With r2SCAN molecular dynamics, we obtain for the recoil ejection of MoS from the surface of initially clean Mo(110) with 7.2 S atoms added per nm² (11.58 eV outward recoil normal to the surface applied to all of MoS including shared ligands, one trajectory, 10 Mo-Mo, 1 Mo-S, 3 S-Mo bonds to the surface, Mo 1.72 Å below the highest atom, A = 0.84 nm², T = 0 K) a sphere-integrated magnetic moment on the MoS fragment after 134.19 fs of 2.77 μB, a sphere-integrated magnetic moment on the MoS fragment after 167.7 fs of 3.21 μB, a sphere-integrated magnetic moment on the MoS fragment after 205.92 fs of 2.92 μB and a sphere-integrated magnetic moment on the MoS fragment after 244.14 fs of 3.28 μB.